compound & space group & observed & functional & result \\
\hline
FrFeCl3 & C2/c & - & HSE & calculated electronic band gap 3.60 eV \\
Sc$_{2}$MnRh$_{3}$ & P$\bar{3}$m1 & - & r²SCAN & formation energy -0.91 eV/atom \\
SrMgIr & Pnma & - & r²SCAN & average interband ε₂ between 800 and 2500 nm 25 \\
CaSc$_{3}$Rh$_{4}$ & R$\bar{3}$m & - & r²SCAN & minimum Sc–Rh interatomic distance 2.71 Å; minimum Ca–Rh interatomic distance 2.85 Å \\
Sr2Cu4GaSi3 & P-4m2 & - & r²SCAN & C$_{abs}$/V of a small sphere in water (400–700 nm) 28 μm²/μm³; C$_{abs}$/V of a small sphere in water (700–1350 nm) 5.6 μm²/μm³ \\
AgMoO$_{2}$(PO$_{4}$) & P2$_{1}$/c & - & r2SCAN shifted to the HSE06 gap & refractive index n at 4° from [100] (λ = 589 nm) 2.05; real part of the refractive index for E ∥ b at 589 nm 2.16; refractive index approximately perpendicular to (001) at a wavelength of 589 nm 2.27 \\
Cr2NiRu & I4/mmm & - & r²SCAN & N(E$_{F}$) 1.05 per eV per atom \\
NbIrSi & Pnma & - & r²SCAN & Bader partial charge averaged over Nb sites 1.30 e; Bader partial charge averaged over Ir sites -1.78 e; Bader partial charge averaged over Si sites 0.47 e \\
Fr$_{3}$NbF$_{7}$ & Cm & - & r²SCAN & E$_{VBM}$ − E$_{VBM}$(opposite spin) 4.90 eV; onset of opposite-spin states above the bottom of the conduction band 0.44 eV \\
K2NiF4-type K$_{2}$MnF$_{4}$ & - & - & r2SCAN+SOC & magnetic anisotropy constant K 0.054 MJ/m³; magnetocrystalline anisotropy energy 0.039 meV per magnetic atom \\
K$_{2}$ICl & R$\bar{3}$m & - & r2SCAN+rVV10 shifted to the HSE06 gap & RI (long-wavelength limit) 1.66; high-frequency dielectric constant ε$_{∞}$ 2.75; RI at 589 nm 1.69; birefringence in the long-wavelength limit 0.007; birefringence at 589 nm 0.008; V$_{d}$ 33 \\
AlPO$_{4}$ & P2$_{1}$ & AlPO4 (α-quartz type, P3121): longitudinal speed of sound = 5.29 km/s (298 K, Hill average from single-crystal constants, ultrasonic pulse), transverse speed of sound = 3.55 km/s (298 K, Hill average from single-crystal constants, ultrasonic pulse), Debye temperature = 492.5 K (298 K, from elastic constants, ultrasonic pulse) & r²SCAN & B/G ratio 0.85; longitudinal wave speed c$_{L}$ 4.45 km s⁻¹; shear wave velocity 3.01 km s⁻¹; Debye-averaged speed of sound 3.29 km s⁻¹; Θ$_{D}$ 394 K; lower limit of lattice thermal conductivity 0.94 W m⁻¹ K⁻¹ \\